- trigonal PtSnS2Te2 (P3m1): HSE (remark: doubtful: it includes the strain energy of another functional's geometry) formation energy -0.4 eV/atom
- monoclinic HgCu2Cl2Br2 (C2): HSE formation energy -0.6 eV/atom
- cubic GaCuIrMg (F-43m): HSE formation energy -0.4 eV/atom
- Nb3Mo5 (P-4m2): PET-OMAD-S (machine-learned potential) formation energy -0.1 eV/atom
- trigonal SnGeSi (P3m1): SevenNet-l3i5 (machine-learned potential) formation energy 0.1 eV/atom
- orthorhombic ZnIrMg (Imma): rSCAN (remark: doubtful: it includes the strain energy of another functional's geometry) formation energy -0.4 eV/atom
- TlGa4AlSb6 (P3m1): vdW-DF2 formation energy -0.1 eV/atom
- Co3AgC (Pm-3m): HSE (remark: doubtful) formation energy 0.1 eV/atom
- monoclinic HfLa2MgO6 (C2/m): MS1 formation energy -3.5 eV/atom
- monoclinic Sn7C (Cm): r²SCAN formation energy 0.4 eV/atom
- Sr2IrCuN2 (Pmmm): GGA-PBEsol formation energy -0.6 eV/atom
- tetragonal Au3Hf2Mg (P4/mmm): LDA (remark: doubtful: it includes the strain energy of another functional's geometry) formation energy -0.5 eV/atom
- hexagonal AlCu2Nb (P63/mmc): r2SCAN+D3(BJ)-ATM formation energy -0.1 eV/atom
- orthorhombic Hf3Se (Cmcm): SevenNet-0 (machine-learned potential) (remark: doubtful: it relaxed to a cell whose proportions differ from the given one's by over 8%) formation energy -0.7 eV/atom
- V3Pd6Zn2Cd (Cmmm): r²SCAN formation energy -0.3 eV/atom
- tetragonal Al2Cu2Pd2TiHf (P-4m2): MS-PBEl formation energy -0.6 eV/atom
- Y4GaSi3 (Cm): LDA formation energy -0.9 eV/atom
- tetragonal Pd2CaGeSi (I4mm): MACE-MPA-0 (machine-learned potential) formation energy -0.8 eV/atom
- hexagonal Mo2ZrHf3N6 (P-6m2): MS-PBEl formation energy -1.0 eV/atom
- monoclinic Ga2Te3 (gallium(III) telluride) (Cc): PET-OMAD-S (machine-learned potential) formation energy -0.3 eV/atom; vs measured: Ga2Te3 (α, F-43m): formation enthalpy -239 kJ/mol
- cubic Cu2PdY (Fm-3m): r²SCAN formation energy -0.3 eV/atom
- orthorhombic W3Ta2Hf (Cmm2): GGA-PBEsol formation energy 0.0 eV/atom
- orthorhombic AuAg5Ti2 (Cmmm): GGA-PBEsol formation energy 0.0 eV/atom
- LuZnAl (Imma): GGA-PBEsol formation energy -0.4 eV/atom